Simulation summary

SrBa5S5O (space group Cm) was studied in SevenNet-0 (machine-learned potential), where its G_Hill equals 20.26 GPa, its aggregate Young's modulus Y (VRH) equals 49.21 GPa, its maximum phonon frequency at Γ (simulation cell) equals 254.8 cm⁻¹, its alloy formation enthalpy from the C2/m parent compounds Ba5SrO6 and Ba5SrS6 equals 47.13 meV per atom, its ν (Hill average) equals 0.214 and its longitudinal acoustic velocity (polycrystalline average) equals 3.626 km s⁻¹.

PbSn2Ge2STe4 (space group P1) was studied in PET-MAD-S 1.6 (machine-learned potential), where its G_Hill equals 15.17 GPa, its aggregate Young's modulus Y (VRH) equals 37.39 GPa, its maximum phonon frequency at Γ (simulation cell) equals 267.2 cm⁻¹, its alloy formation enthalpy from the Cm parent compounds Sn2Ge3STe4 and Sn2Pb3STe4 equals 0.287 meV per atom, its ν (Hill average) equals 0.232 and its longitudinal acoustic velocity (polycrystalline average) equals 2.683 km s⁻¹.